First-principles data

With r2SCAN+rVV10, we obtain for Cs1 Ni2 Sb2 [I4/mmm] a net magnetic moment μ of 0.00 Bohr magnetons per atom.
Calculations on neutral Vac_In in Ba3 In2 O6 [I4/mmm] (indium chemical potential at its upper limit) with DFT-r2SCAN yield an E_f of 6.78 eV.
With DFT-r2SCAN, we obtain for Ba2 C2 F3 O6 Y1 [Pbcn] a net magnetic moment μ of 0.00 Bohr magnetons per atom.
With DFT-r2SCAN, we obtain for Os4 Sc2 W1 Zr1(112) surface [P4/mmm] a work function Φ of 4.42 eV.